First-principles data

r2SCAN meta-GGA predicts that the palladium tin bismuth arsenide Pd7SnBi2As2 in I4/mmm, No. 139 has a heat of formation of -0.4 eV/atom.